DFT results

KLaSiS4 [P21/m], -1.5% uniaxial strain along [100], other dimensions held by GGA-PBEsol → average electron effective mass 1.38 m0